Simulation summary

Compound & Symmetry & Functional & Remark & Result \\
\hline
C$_{9}$H$_{11}$NO$_{3}$ & #1 & PET-MAD-S 1.6+D3(BJ) (machine-learned potential) & - & wavenumber of the lowest-lying optical phonon at the Brillouin zone centre (negative if imaginary) 83.66 cm^-1 \\
VBPO & #129 & SevenNet-0 (machine-learned potential) & doubtful: it relaxed to a cell whose proportions differ from the given one's by over 8% & wavenumber of the lowest-lying optical phonon at the Brillouin zone centre (negative if imaginary) -148.0 cm^-1 \\
La2Al4Si4ON & P4/mmm & MACE-MPA-0 (machine-learned potential) & doubtful: it relaxed to a cell whose proportions differ from the given one's by over 8% & wavenumber of the lowest-lying optical phonon at the Brillouin zone centre (negative if imaginary) -56.39 cm^-1 \\
intermetallic Sc$_{4}$CdCu$_{2}$Zn & #166 & PET-MAD-S 1.6 (machine-learned potential) & - & wavenumber of the lowest-lying optical phonon at the Brillouin zone centre (negative if imaginary) 67.09 cm^-1 \\
Ga$_{4}$In$_{3}$N$_{3}$As$_{4}$ & #160 & PET-OMat-S (machine-learned potential) & - & wavenumber of the lowest-lying optical phonon at the Brillouin zone centre (negative if imaginary) 14.39 cm^-1 \\
Sr3MgO & Pm-3m & PET-OMat-S (machine-learned potential) & - & wavenumber of the lowest-lying optical phonon at the Brillouin zone centre (negative if imaginary) 84.83 cm^-1 \\
SrY$_{2}$Cl$_{8}$ (strontium yttrium chloride) & #123 & SevenNet-l3i5 (machine-learned potential) & - & wavenumber of the lowest-lying optical phonon at the Brillouin zone centre (negative if imaginary) -67.71 cm^-1 \\
Cu2SnSTe2 & P3m1 & r2SCAN & - & wavenumber of the lowest-lying optical phonon at the Brillouin zone centre (negative if imaginary) -40.70 cm^-1 \\
NaLi2Rh3Se6 & R-3 & MACE-MPA-0+D3(BJ) (machine-learned potential) & - & wavenumber of the lowest-lying optical phonon at the Brillouin zone centre (negative if imaginary) 80.12 cm^-1 \\
ordered SnSe$_{1.25}$S$_{0.75}$ & #6 & vdW-DF2 & - & wavenumber of the lowest-lying optical phonon at the Brillouin zone centre (negative if imaginary) 19.13 cm^-1 \\
intermetallic BaZnCd$_{6}$ & #123 & PBEsol & - & wavenumber of the lowest-lying optical phonon at the Brillouin zone centre (negative if imaginary) 38.23 cm^-1 \\
intermetallic Hf$_{2}$Mn$_{3}$Fe & #166 & SevenNet-l3i5 (machine-learned potential) & - & wavenumber of the lowest-lying optical phonon at the Brillouin zone centre (negative if imaginary) 98.68 cm^-1 \\
intermetallic AlCoAg$_{14}$ & #65 & EAM (force field) & - & wavenumber of the lowest-lying optical phonon at the Brillouin zone centre (negative if imaginary) 62.88 cm^-1 \\
Sr$_{2}$ZrPd$_{3}$Sb$_{4}$ (strontium zirconium palladium antimonide) & #115 & r2SCAN & - & wavenumber of the lowest-lying optical phonon at the Brillouin zone centre (negative if imaginary) 14.59 cm^-1 \\
PNi2GaO6 & R3 & PBEsol & - & wavenumber of the lowest-lying optical phonon at the Brillouin zone centre (negative if imaginary) 159.3 cm^-1 \\
intermetallic Hf$_{3}$Ti$_{3}$Ru$_{4}$Ir$_{2}$ & #123 & PBEsol & - & wavenumber of the lowest-lying optical phonon at the Brillouin zone centre (negative if imaginary) 69.37 cm^-1 \\
RbCN & #59 & r2SCAN & - & wavenumber of the lowest-lying optical phonon at the Brillouin zone centre (negative if imaginary) 37.93 cm^-1; mean high-frequency relative permittivity 2.017; directionally averaged long-wavelength refractive index 1.420 \\
intermetallic Cu$_{2}$Bi & #194 & PET-OMAD-S (machine-learned potential) & - & wavenumber of the lowest-lying optical phonon at the Brillouin zone centre (negative if imaginary) -38.04 cm^-1 \\
intermetallic CdPtAu$_{6}$ & #139 & MACE-MPA-0 (machine-learned potential) & - & wavenumber of the lowest-lying optical phonon at the Brillouin zone centre (negative if imaginary) 50.33 cm^-1 \\
intermetallic CoAl$_{2}$ & #225 & r2SCAN & - & wavenumber of the lowest-lying optical phonon at the Brillouin zone centre (negative if imaginary) 280.9 cm^-1 \\
MoWRu2Ni4Si10 & C2 & MACE-MPA-0 (machine-learned potential) & - & wavenumber of the lowest-lying optical phonon at the Brillouin zone centre (negative if imaginary) 74.88 cm^-1 \\
U$_{2}$OsC$_{2}$ (uranium osmium carbide) & #139 & PET-OMat-S (machine-learned potential) & - & wavenumber of the lowest-lying optical phonon at the Brillouin zone centre (negative if imaginary) 99.05 cm^-1 \\
Al3VC2P2 & P-3m1 & PET-MAD-S 1.6 (machine-learned potential) & - & wavenumber of the lowest-lying optical phonon at the Brillouin zone centre (negative if imaginary) 38.63 cm^-1 \\
intermetallic UCo$_{2}$In & #225 & PBEsol & - & wavenumber of the lowest-lying optical phonon at the Brillouin zone centre (negative if imaginary) -95.06 cm^-1 \\